formula	space group	functional	result
Be16Si16BiAs31	C2	r²SCANh	computed energy gap including spin-orbit interaction 1.51 eV; ρ 4.26 g/cm³; formation energy with respect to competing phases 17 meV/atom
Ir6Sc17AsO36	P1, #1	r²SCANh	computed energy gap including spin-orbit interaction 3.11 eV; ρ 6.08 g/cm³; formation energy with respect to competing phases 85 meV/atom
Ba16PbMn7I48	P-1	r²SCAN+U+rVV10	computed energy gap including spin-orbit interaction 2.94 eV
Zn4Cd3HgMg8S16	I-4m2, #119	r²SCANh	computed energy gap including spin-orbit interaction 3.23 eV; ρ 3.49 g/cm³; formation energy with respect to competing phases 24 meV/atom
Hg7Zn8SnS16	P1	r²SCANh	computed energy gap including spin-orbit interaction 1.18 eV; ρ 5.84 g/cm³; formation energy with respect to competing phases 77 meV/atom
Cu12NbO16P3	P3m1, #156	r²SCANh	computed energy gap including spin-orbit interaction 1.17 eV; ρ 5.30 g/cm³; formation energy with respect to competing phases 135 meV/atom
La16Si23CO72	Cm, #8	HSE06	computed energy gap including spin-orbit interaction 5.78 eV
Ta8CdMg15N24	P1, #1	r²SCANh	computed energy gap including spin-orbit interaction 4.00 eV; ρ 5.90 g/cm³; formation energy with respect to competing phases 65 meV/atom
Ag8Zn16B8O31Se	Cm	r²SCANh	computed energy gap including spin-orbit interaction 1.46 eV; ρ 6.31 g/cm³; formation energy with respect to competing phases 126 meV/atom
CdHg7Tl24Br40	I-4m2, #119	HSEsol	computed energy gap including spin-orbit interaction 2.51 eV; ρ 7.00 g/cm³; formation energy with respect to competing phases 20 meV/atom
Ag40LuSb7S32	Cm, #8	r²SCANh	computed energy gap including spin-orbit interaction 1.47 eV; ρ 6.19 g/cm³; formation energy with respect to competing phases 26 meV/atom
Mo8ZnCa7Sr8Ba8O48	F-43m, #216	HSE06	computed energy gap including spin-orbit interaction 3.40 eV